Within r2SCAN+rVV10, the etch step (*O)2SiF(OH) + HF(g) + NH3(g) → (*O)2SiF2 + H2O(g) + NH3(g) (HF replacing OH, with NH3 as the proton's relay) on geminal-silanol-terminated α-quartz SiO2(0001) (9.7 OH nm⁻²) (1.44 nm² cell) is found to have an outward dipole difference per cell, μ_final − μ_initial, between the surfaces after and before the step, with any gaseous product desorbed of -0.01 e Å.
Within r2SCAN on r2SCAN+rVV10 geometries, one NH3 molecule in porous organosilicate glass (SiCOH) with two methyl groups to three Si (modelled as Si27C18O45H54) (at one cell's bottleneck, centred 1.95 Å from the nearest atom of the undisturbed glass, closest contact H to H 2.35 Å) (remark: not checked against measurements; the glass is a bond-switching model; what the saddle joins is unconfirmed; one of the path's saddles is unconfirmed, so the barrier may be too low; a lower path may be missing) is found to have an activation energy of permeability (peak of the lowest-barrier path across the glass, gas-phase reference) of -0.05 eV and an energy barrier for diffusion along the easiest path through the glass (highest point minus lowest-energy site) of 0.17 eV.
the gas-phase reaction RhCp(CO)2 → RhCp(CO) + CO was studied in rev-vdW-DF2//PBE0-D3(BJ) (remark: not checked against measurements; a ground state's spin is unsure), where its ΔrH(298 K) equals 245.7 kJ mol⁻¹.
Within r2SCAN-D4//ωB97X-D3(BJ), the process e⁻ + Ir(CO)(PF3) → Ir(CO)⁻ + PF3 (DEA, gas phase) (remark: not checked against measurements; includes a large, rough spin-orbit shift) is found to have a thermochemical reaction threshold ΔE(0 K) of 0.67 eV.
the gas-phase dissociative electron attachment e⁻ + TiCpF2 → TiCpF⁻ + F was studied in ωB97M-V//ωB97X-D3(BJ) (remark: not checked against measurements; a ground state's spin is unsure), where its thermochemical reaction threshold ΔE(0 K) equals 5.82 eV.
Within rev-vdW-DF2, the reaction CH3CCHCCH2* → CH2CCHCCH2* + H* on Al/Sc-terminated Al3Sc(111) (remark: not checked against measurements) is found to have a ΔrE for separately adsorbed species of 0.25 eV.
zinc blende Ga0.75Sc0.25N with Gd on 12.5% of the cation sites (stress-free, one quasi-random Ga30Sc12Gd6N48 cell) was studied in r2SCAN+rVV10, where its effective coordination number around N equals 3.8 and its average bond length of N equals 2.012 Å.
Within RPBE ΔSCF on r2SCAN+rVV10 geometries, an S atom (in SH; bonded to H, and to 3 Mo of the surface) of reacted H2S (split into SH (on Mo) and H (on Mo)) on Mo(110), with half a layer of O in threefold hollows (2×1) (coverage 0.89 per nm²) (remark: other products may be lower) is found to have a S 2p3/2 BE (vs. EF, one-point calibration to experiment) of 162.17 eV.
gaseous SiEt(NMe2) (name: (dimethylamido)(ethyl)silicon) was studied in ωB97M-V//ωB97X-D3(BJ) (remark: more diffuse functions might bind the anion more; the ion is at best metastable), where its Si 3p character of the excess-electron orbital in the relaxed anion equals 81 %, its N 2p character of the excess-electron orbital in the relaxed anion equals 6 %, its excess-electron orbital weight outside the occupied free-atom shells (relaxed anion) equals 7 % and its root-mean-square (RMS) radius of the orbital occupied by the extra electron in the geometry-optimized anion equals 2.5 Å.
Within rev-vdW-DF2, a 4-atom Cu cluster on bare bixbyite In2O3(111) (lowest form found, unreacted with the surface) (remark: the same calculation in r2SCAN+rVV10 missed its lab check) is found to have an energy gain per atom on clustering of isolated adatoms (positive if clustering is favorable) of 0.08 eV, a single-atom removal energy, referenced to an isolated adatom on the surface of 0.40 eV, a per-atom energy with the bulk metal as zero of 0.83 eV and a cluster binding energy per atom with respect to atoms in vacuum (> 0 if bound) of 2.77 eV.
Within transition-state theory on r2SCAN+rVV10, W(CO)6 adsorbed on amorphous Si3N4 with surface densities of 4.3 NH2 and 4.3 NH per nm² (1.16 nm² cell, gas at 10 Pa) (remark: not checked against measurements; one patch of a glass that a learned potential made; the slab has a lower form) is found to have a log10 of the equilibrium fractional coverage by the intact molecule at 250 °C, ignoring reactions of -8.3.
an atomic N adsorbate on dimer-reconstructed Si(100)-(2×1) carrying one F per dimer atom (coverage 0.85 per nm²) was studied in r2SCAN+rVV10 (remark: the gap nearly closes, so it's sensitive to the cell and method; a bond of the surface opens), where its shortest interfacial N-Si bond, adsorbate N to substrate Si equals 1.65 Å.